When interstitial B at the coincidence interface of B20 CoSi(001) with Ta-terminated WC-type TaN(0001) (one impurity atom per 1.54 nm², near-coincidence match of 8:21 surface cells, in-plane rotation 0°, misfit accommodated by straining TaN -0.5% and -1.5%) is calculated with GGA-PBEsol (remark: not checked against measurements; an idealized interface, with no sites tried inside the TaN; the interface was relaxed in a higher electronic state), the minimum segregation energy over all sites, referenced to an interstitial site in bulk CoSi (negative = attractive) is -2.70 eV.